DFT results

Formula & Space group & System & Theory & Remark & Result \\
\hline
Sc4Ga2CN & P-3m1 & - & mBEEF & - & density of states within about 0.2 eV of the Fermi level 0.372 states/eV per atom \\
In$_{2}$GaLaO$_{6}$ & #148 & - & LDA & - & lowest optical phonon at the zone centre (negative if imaginary) 105.2 cm⁻¹ \\
CsNiH & Cmcm & - & PBEsol & - & density of states within about 0.2 eV of the Fermi level 0.358 states/eV per atom; shear modulus (Hill average) 7.45 GPa; Young's modulus (Hill average) 20.03 GPa; Poisson's ratio (Hill average) 0.344; longitudinal speed of sound in a polycrystal 2.536 km/s; transverse speed of sound in a polycrystal 1.238 km/s \\
PbBaS$_{2}$ & #6 & - & optB88-vdW & - & hole mass (harmonic mean over directions) 0.399 m_e \\
ZnCdBe$_{2}$O$_{4}$ & #156 & - & GAM & doubtful & static dielectric constant 15 \\
Mg2NCl & R-3m & - & PET-OMat-S+D3(BJ) (machine-learned potential) & - & mean lattice thermal conductivity at 300 K 11.03 W/(m K); lattice thermal conductivity across the c axis at 300 K 13.73 W/(m K); lattice thermal conductivity along the c axis at 300 K 5.619 W/(m K); mean lattice thermal conductivity at 300 K with a single isotope of each element 11.63 W/(m K) \\
SnCuAg$_{2}$S$_{4}$ & #82 & - & PBEsol & - & resistivity at 300 K 47 μΩ cm \\
RuNiSrGe$_{2}$ & #119 & +3% biaxial strain in the (001) plane & r2SCAN & - & strain normal to the (001) plane -3.885 % \\
Pb$_{2}$Cd$_{2}$SSe$_{3}$ & #156 & - & rMS-RPBEl & - & volume 33 Å³/atom \\
Al$_{4}$AgNi & #123 & - & LDA & without LO-TO splitting & highest zone-center phonon 328 cm-1 \\
ordered GaP$_{0.5}$Sb$_{0.5}$ & #12 & - & LDA (VWN) & - & density of states within about 0.2 eV of the Fermi level 0.419 states/eV per atom; mean Fermi velocity 9.411 10⁵ m/s \\
GaZn$_{2}$AgBa & #44 & - & AM05 & doubtful: it includes the strain energy of another functional's geometry & formation energy -0.2 eV/atom \\